Calculated properties

Crystal  Space group  System  Functional  Remark  Result
monoclinic GaAlO3  C2/m  N-for-O substitution (NO), site 4i at 0.5 0 0.24  r²SCAN with HSE06 band edges  -  donor level (1+/0) above Ev 1.27 eV; donor level (1+/0) below Ec 3.87 eV; acceptor level (0/1-) above Ev 3.14 eV; acceptor level (0/1-) below Ec 1.99 eV
Ba2MgGa2P4  C2/m  P vacancy, site 4i at 0.48 0 0.23  DD-RSH-CAM  -  transition level (3+/1+) above Ev 0.36 eV; transition level (3+/1+) below Ec 0.61 eV
příbramite (copper antimony diselenide)  Pnma  (1 0 0)-oriented surface, 2 Se termination above Sb  r²SCAN+rVV10  -  offset of the empty surface band minimum below the bulk CBM 0.51 eV; scalar surface stress ½ Tr f (positive if tensile) 1.2 N/m
SrSiTeO6  P312  (11-22)-oriented surface, O termination above O  r2SCAN meta-GGA  -  calculated surface bandgap Eg 2.45 eV
Y4In2O  I4/mmm  (0 0 1)-oriented surface, Y termination above In  r2SCAN meta-GGA  -  scalar surface stress ½ Tr f (positive if tensile) 0.8 N/m
Sc4IrCu2Al  R-3m  (10-11)-oriented surface, Al termination above Sc and, on the other side, Sc termination above Cu, Sc and Ir  r2SCAN meta-GGA  -  average surface formation energy 1.68 J/m²; directionally averaged mean tensile surface stress f 1.4 N/m
Cs2SiAs2  Ibam  (1 1 0)-oriented surface, Cs termination above As, from the bulk band edges  r²SCAN+rVV10  The ionisation energy lies outside the usual range, so it may be wrong  EA 0.20 eV
monoclinic ZrO2  P21/c  Al on Zr's site next to a vacancy of O  r2SCAN meta-GGA  -  E_bind for Al_Zr (q = 0) + v_O (q = +2) ⇌ (Al_Zr–v_O) (q = +2) (positive if bound) 0.95 eV; E_bind for Al_Zr (q = -1) + v_O (q = +2) ⇌ (Al_Zr–v_O) (q = +1) (positive if bound) 1.14 eV; E_bind for Al_Zr (q = -1) + v_O (q = +1) ⇌ (Al_Zr–v_O) (q = 0) (positive if bound) 0.57 eV; E_bind for Al_Zr (q = -1) + v_O (q = 0) ⇌ (Al_Zr–v_O) (q = -1) (positive if bound) 0.09 eV